Compound, Symmetry, Case, Method, Result, observed
trigonal SnTaS2Se2, "P3m1, No. 156", -, PBE+D3(BJ), density 6.714 g/cm³; mean distance to the nearest neighbour 2.583 Å; lattice constant a 3.499 Å; lattice constant c 12.17 Å; mean distance from the Sn site to its 6 nearest neighbours 2.649 Å, -
orthorhombic Nb2SeC, "Imm2, No. 44", -, DFT (PBEsol), density 8.085 g/cm³; mean distance to the nearest neighbour 2.359 Å; lattice constant a 3.093 Å; lattice constant b 3.236 Å; lattice constant c 11.36 Å; mean distance from the Se site to its 6 nearest neighbours 2.570 Å, -
rock-salt AlSb, Fm-3m, -, DFT (PBEsol), density 5.358 g/cm³; mean distance to the nearest neighbour 2.846 Å; lattice constant a 5.692 Å; shortest distance from Al to another atom 2.846 Å, AlSb (F-43m): density = 4.26 g/cm³ (300 K)
orthorhombic Pt5Co4Fe3, "Pmmm, No. 47", -, DFT (PBE), density 14.28 g/cm³; mean distance to the nearest neighbour 2.618 Å; lattice constant a 3.738 Å; lattice constant b 3.797 Å; lattice constant c 11.29 Å; mean distance from the Pt site to its 12 nearest neighbours 2.674 Å, -
cubic IrMo2, "Fm-3m, No. 225", -, DFT (LDA), density 12.17 g/cm³; mean distance to the nearest neighbour 2.572 Å; lattice constant a 5.940 Å; mean distance from the Ir site to its 8 nearest neighbours 2.572 Å, -
orthorhombic NbRbSe3, "Amm2, No. 38", -, DFT (PBEsol), density 5.097 g/cm³; mean distance to the nearest neighbour 2.626 Å; lattice constant a 4.837 Å; lattice constant b 7.269 Å; lattice constant c 7.697 Å; mean distance from the Se site to its first shell of neighbours 2.461 Å, -
Zr4CN3, Pmmm, -, DFT (PBEsol), density 7.230 g/cm³; mean distance to the nearest neighbour 2.282 Å; lattice constant a 3.242 Å; lattice constant b 4.577 Å; lattice constant c 6.484 Å; mean distance from the Zr site to its 6 nearest neighbours 2.291 Å, -
hexagonal VSSe, "P-6m2, No. 187", -, PBE+D3(BJ), density 5.201 g/cm³; mean distance to the nearest neighbour 2.407 Å; lattice constant a 3.221 Å; lattice constant c 11.51 Å; mean distance from the V site to its 6 nearest neighbours 2.407 Å, -
TmAu, Pm-3m, -, DFT (PBE), density 12.91 g/cm³; mean distance to the nearest neighbour 3.126 Å; lattice constant a 3.610 Å; mean distance from the Au site to its 8 nearest neighbours 3.126 Å, "a = 3.516 Å (CsCl type, 298 K)"
trigonal Al3B5Sb8, "P3m1, No. 156", -, r2SCAN+D3(BJ), density 5.474 g/cm³; mean distance to the nearest neighbour 2.257 Å; lattice constant a 3.720 Å; lattice constant c 28.07 Å; mean distance from the Sb site to its first shell of neighbours 2.486 Å, -
monoclinic ordered TiReSe3.5Te0.5, "Pm, No. 6", -, PBE+D3(BJ), density 7.681 g/cm³; mean distance to the nearest neighbour 2.541 Å; lattice constant a 6.013 Å; lattice constant b 3.287 Å; lattice constant c 12.56 Å; β of the conventional cell 90.17 °, -
rhombohedral graphite (C), "R-3m, No. 166", initialized in form 2 of R-3m, rev-vdW-DF2, density 2.292 g/cm³; mean distance to the nearest neighbour 1.423 Å; lattice constant a 2.465 Å; lattice constant c 9.922 Å; shortest distance from C to another atom 1.423 Å, "a = 2.46, c = 10.03 Å (graphite 3R); C (hexagonal, P63/mmc): density = 2.26 g/cm³ (293 K)"